| Crystal | Space group | Case | Functional | Harmonic mean of the directional hole effective masses [m₀] | Strain-induced change in total energy [meV atom⁻¹] | Uniaxial normal stress (compression negative) [GPa] |
|---|---|---|---|---|---|---|
| Cd₅SeTe₄ | I4̄ | +4.5% uniaxial deformation along [110], cell otherwise fixed | LDA | 0.116 | 13.06 | 2.793 |